Computed values

TiV2O6 [Cm] was studied in HSE06, where its energy of formation equals -2.7 eV/atom.
Cobalt on the titanium site in ordered PbZr0.6Ti0.4O3 [#8] was studied in the study of a defect (r2SCAN, along one configuration coordinate), where its width of the defect's emission band at half its height, at 300 K equals 0.56 eV and its defect's Huang-Rhys factor equals 12.9.
Ta5Au [#65] was studied in r2SCAN, where its net moment equals 0.0 μB/atom.
YUPt6 [#123] was studied in r2SCAN, where its energy of formation equals -1.0 eV/atom.
The (001) surface of Sc2TiN3 [Immm] (slab: large) was studied in RPBE, where its adsorption energy of F by RPBE equals -1.52 eV.
BaPdS2 [#63] was studied in r2SCAN+rVV10, where its density equals 5.05 g/cm³, its energy above competing phases equals 17 meV/atom and its cohesive energy equals 4.63 eV/atom.
ordered SiTe0.875Se0.125 [#160] was studied in HSE06 (remark: without spin-orbit coupling), where its theoretical band gap equals 0.1 eV.
Fe2Pd5 [#139] was studied in r2SCAN, where its shear modulus equals 63 GPa and its Young's modulus equals 169 GPa.
ordered In0.5Ga0.5Br2 [#13] was studied in HSE06, where its complexity factor of the holes in HSE06 equals 1.0, its hole mass in HSE06, in the lightest direction equals 1.41 mₑ, its hole mass in HSE06, in the heaviest direction equals 3.87 mₑ, its least vertical distance from the holes' band to the next, near its edge, in HSE06 equals 0.02 eV, its assured complexity factor of the holes in HSE06 equals 1.0 and its assured density-of-states mass of the holes in HSE06 equals 2.04 mₑ.
Within r2SCAN, Ta3O6N [#8] is found to have a theoretical band gap of 2.5 eV.
Mn2Al [#139] was studied in r2SCAN, where its elongation of the equilibrium shape equals 1.07, its flatness of the equilibrium shape equals 1, its mean surface energy of the equilibrium shape equals 1.55 J/m², its formation energy of a 5 nm particle equals -0.022 eV per atom, its sphericity of the equilibrium shape equals 0.91 and its share of the equilibrium shape on {001} equals 1.4 %.
thiospinel CuIr2S4 was studied in r2SCAN+rVV10, where its net moment equals 0.0 μB/atom.
Within r2SCAN+DMFT on the frontier bands at 600 K, perovskite GdVO3 (bands: r2scan, kelvin: 600) is found to have an instantaneous local moment along one axis by DMFT on the frontier bands of 1.99 μB.
Within r2SCAN, TiNbGa [#194] is found to have a net moment of 0.0 μB/atom.
Y2Rh [I4/mcm] was studied in r2SCAN, where its energy of formation equals -0.6 eV/atom.
Zr6Ru7Ga16(111) [#225] was studied in r2SCAN, where its surface energy equals 1.6 J/m2.